First-principles data

harmonic transition-state theory on rev-vdW-DF2 run on surface reaction cyclo[CCH2CH2CHCCH2CHCH](ads) → cyclo[CCH2CHCHCCH2CHCH](ads) + H(ads) on Rh(100) (remark: this method missed its lab check on barriers) finished: log10 of the forward rate constant in s⁻¹ (200 °C) = 10.1, log10 of the forward rate constant in s⁻¹ (300 °C) = 10.6, log10 of the forward rate constant in s⁻¹ (400 °C) = 10.9, log10 of the backward rate constant in s⁻¹ (300 °C, per site at unit coverages) = 7.5
harmonic transition-state theory on optB88-vdW//rev-vdW-DF2 run on H2O* + Cl* → HCl* + OH* on Ru(0001) predosed to 5.9 Cl per nm², simulation cell of 1.02 nm² in the surface plane (remark: the same calculation in rev-vdW-DF2 missed its lab check on clean surfaces' barriers) finished: log10 of the forward rate constant in s⁻¹ (200 °C, per site at unit coverages) = -0.6, log10 of the forward rate constant in s⁻¹ (300 °C, per site at unit coverages) = 1.8, log10 of the forward rate constant in s⁻¹ (400 °C, per site at unit coverages) = 3.5, log10 of the backward rate constant in s⁻¹ (300 °C, per site at unit coverages) = 11.8
harmonic transition-state theory on RPBE//rev-vdW-DF2 run on the reaction Ru(Me-amd)2(CO)2* → Ru(Me-amd)(CO)2* + Me-amd* on Al-terminated RuAl(100) precovered with 2.5 CH3 per nm², 1.61 nm² cell, Me-amd: N,N'-dimethylacetamidinate (remark: the barrier may be far too high, as the path may not begin at the reactant's lowest pose; DFT didn't follow the whole path; may be too fast, as any rise to the separated fragments isn't counted) finished: log10 of the forward rate constant in s⁻¹ (200 °C) = 8.2, log10 of the forward rate constant in s⁻¹ (300 °C) = 9.3, log10 of the forward rate constant in s⁻¹ (400 °C) = 10.1
harmonic transition-state theory on RPBE//rev-vdW-DF2 run on Ir(acac)3* ⟶ Ir(acac)2* + acac* over Ir(111) at a precoverage of 3.7 CO nm⁻², 1.61 nm² cell, acac: acetylacetonate (remark: DFT didn't follow the whole path; may be too fast, as any rise to the separated fragments isn't counted; the reactant is unbound in this method, so this means little) finished: log10 of the forward rate constant in s⁻¹ (200 °C) = -2.4, log10 of the forward rate constant in s⁻¹ (300 °C) = 0.3, log10 of the forward rate constant in s⁻¹ (400 °C) = 2.3
harmonic transition-state theory on RPBE//rev-vdW-DF2 run on bond-breaking step MoO2I2* → MoOI2* + O* on silicon-precovered molybdenum (321), 5.4 Si nm⁻², simulation cell of 1.11 nm² in the surface plane (remark: it may split as it lands; may be too fast, as any rise to the separated fragments isn't counted) finished: log10 of the forward rate constant in s⁻¹ (200 °C) = 8.8, log10 of the forward rate constant in s⁻¹ (300 °C) = 9.5, log10 of the forward rate constant in s⁻¹ (400 °C) = 10.0
harmonic transition-state theory on optB88-vdW//rev-vdW-DF2 run on the reaction Al(CH3)3* + CuI* → Al(CH3)3I* + Cu* on Al/Cu-terminated θ-CuAl2(101) (remark: the same calculation in rev-vdW-DF2 missed its lab check on barriers; the surface itself rearranges; no saddle was found on the path; further bonds break past the saddle) finished: log10 of the forward rate constant in s⁻¹ (200 °C, per site at unit coverages) = 10.9, log10 of the forward rate constant in s⁻¹ (300 °C, per site at unit coverages) = 11.5, log10 of the forward rate constant in s⁻¹ (400 °C, per site at unit coverages) = 11.8, log10 of the backward rate constant in s⁻¹ (300 °C, per site at unit coverages) = 13.1
harmonic transition-state theory on rev-vdW-DF2 run on cleavage of AlH3Cl* into AlH3* + Cl* on a D0₂₃ ZrAl3(110) slab terminated by Al (remark: this method missed its lab check on barriers) finished: log10 of the forward rate constant in s⁻¹ (200 °C) = 11.4, log10 of the forward rate constant in s⁻¹ (300 °C) = 11.6, log10 of the forward rate constant in s⁻¹ (400 °C) = 11.8, log10 of the backward rate constant in s⁻¹ (300 °C, per site at unit coverages) = 8.4
harmonic transition-state theory on r²SCAN+rVV10//rev-vdW-DF2 run on reaction Ni(Me-amd)2* → Ni(CH3NC(CH3)NCH2)(Me-amd)* + H* on Al/Ni-terminated NiAl(110) precovered with 11.0 H per nm², 1.64 nm² cell, Me-amd: N,N'-dimethylacetamidinate (remark: the same calculation in rev-vdW-DF2 missed its lab check on clean surfaces' barriers; may be too fast, as any rise to the separated fragments isn't counted) finished: log10 of the forward rate constant in s⁻¹ (200 °C) = -7.3, log10 of the forward rate constant in s⁻¹ (300 °C) = -3.8, log10 of the forward rate constant in s⁻¹ (400 °C) = -1.4, log10 of the reaction probability per collision from the gas (300 °C, if the layer doesn't block it) = 0.0
harmonic transition-state theory on optB88-vdW//rev-vdW-DF2 run on adsorbed cyclo[C(CH3)(SiI)CHCHCHCH] → adsorbed methylcyclopentadienyl + adsorbed SiI on HfSi(210), Si-terminated, axes b < c < a (remark: the same calculation in rev-vdW-DF2 missed its lab check on barriers) finished: log10 of the forward rate constant in s⁻¹ (200 °C) = 7.3, log10 of the forward rate constant in s⁻¹ (300 °C) = 8.3, log10 of the forward rate constant in s⁻¹ (400 °C) = 9.0, log10 of the backward rate constant in s⁻¹ (300 °C, per site at unit coverages) = 4.8